DFT results

one-shot HSE06 on r2SCAN+rVV10 orbitals and geometries gives a free-standing (211) slab of antipolar orthorhombic (Pbca) HfO2 with 5 cation layers (Miller indices referred to a 10.0 × 5.2 × 5.0 Å cell, clean surface) (remark: this method missed its lab check; the k-mesh can miss a band edge) an ionization energy from the bulk VBM averaged over both surfaces of 8.36 eV.